First-principles data

interstitial C near the interface of Si4O5N2 on Si(001) (0.7 Å into the Si from interface 2, bonded to 1 H + 3 Si at charge +2, bonded to 3 Si at charge -2, Fermi level at the VBM of Si, against graphite) was studied in r²SCAN (remark: one site in one model; includes a wider rearrangement of the stack; its rebonding leaves an atom further out short of a bond; not converged with the cell's size; not checked against measurements), where its E_form(q = -2) equals 4.22 eV.
gaseous MeNH2 (name: methylamine) was studied in binary-encounter-Bethe (BEB) theory on G0W0 levels//ωB97X-D3(BJ) (remark: not checked against measurements), where its total EI cross section (10 eV) equals 0.0205 Å², its total EI cross section (12 eV) equals 0.253 Å², its total EI cross section (15 eV) equals 0.694 Å², its total EI cross section (20 eV) equals 1.96 Å², its total EI cross section (30 eV) equals 3.92 Å² and its total EI cross section (50 eV) equals 5.61 Å².
a CuInP2S6-type CuAlP2Se6 monolayer (relaxed from a polar start, dipole pointing up) was studied in HSE06 on r2SCAN+rVV10 geometries (remark: not checked against measurements; another form is lower than the polar one), where its VBM at K relative to the vacuum level above equals -5.932 eV and its E_CBM at Γ w.r.t. the vacuum above the top surface equals -3.523 eV.
Within r²SCAN, an O atom (bonded to 1 In and 3 Zn; 3.87 Å from the defect) at interstitial H (charge +1; as a hydroxyl; nearest metals In at 2.5 Å, Zn at 2.5 Å, Zn at 2.6 Å, Zn at 2.8 Å and Zn at 2.8 Å) in amorphous In-Zn-O with In:Zn = 1:5 (remark: such values missed their lab check; a learned potential made the glass; includes a lasting rearrangement of the glass) is found to have a nuclear quadrupole coupling constant C_Q of ¹⁷O of 3.19 MHz and an electric field gradient asymmetry parameter of 0.79.
Within LAK on r2SCAN geometries, a Ga atom (bonded to 5 O; 3.64 Å from the defect) at an O vacancy holding one H (charge +1; as H on metal; the missing O was bonded to 3 Ga; nearest metals Ga at 1.9 Å, Ga at 1.9 Å, Ga at 2.6 Å, In at 3.2 Å and Ga at 3.3 Å) in amorphous In-Ga oxide (In:Ga = 1:2) (remark: such values missed their lab check; a learned potential made the glass) is found to have a nuclear quadrupole coupling constant C_Q of ⁷¹Ga of -17.3 MHz.
the aqueous cleavage of the Si-O bond of Si(OH)3-OH by HF2⁻ (4 further explicit waters, etchant at 1 mol/L, associative path) was studied in ωB97M-V/C-PCM//B3LYP-D4 (remark: this method missed its lab check), where its effective activation Gibbs energy at 25 °C (maximum rise above the lowest preceding minimum, reactants included) equals 54.4 kJ mol⁻¹ and its base-10 logarithm of the per-bond Eyring rate in s⁻¹ at 25 °C and an etchant concentration of 1 mol L⁻¹ equals 3.3.
Within collision-limit rate theory on PW6B95-D3(BJ)//ωB97X-D3(BJ), the protonolysis reaction AlF3(g) + CH3SH(g) → Al(CH3S)F2(g) + HF(g) (remark: the same calculation in ωB97M-V missed its lab check on rates; no saddle was found, and the real rate may be far lower) is found to have an upper limit to log₁₀ k at 100 °C (high-pressure limit, k in cm³ molecule⁻¹ s⁻¹) of -19.4, an upper limit to log₁₀ k at 200 °C (high-pressure limit, k in cm³ molecule⁻¹ s⁻¹) of -17.3, an upper limit to log₁₀ k at 300 °C (high-pressure limit, k in cm³ molecule⁻¹ s⁻¹) of -15.9 and an upper limit to log₁₀ k at 400 °C (high-pressure limit, k in cm³ molecule⁻¹ s⁻¹) of -15.0.
Within LAK on r2SCAN geometries, an O atom (bonded to 4 In; 2.81 Å from the defect) at an O vacancy (charge 0; the missing O was bonded to 3 In; nearest metals In at 1.3 Å, In at 1.7 Å, In at 3.4 Å, Zn at 3.5 Å and In at 3.5 Å) in amorphous In-Zn-O with In:Zn = 2:1 (remark: such values missed their lab check; a learned potential made the glass; the structure isn't a minimum in HSE06; it may ionize in a larger cell; includes a lasting rearrangement of the glass) is found to have a nuclear quadrupole coupling constant C_Q of ¹⁷O of 2.76 MHz.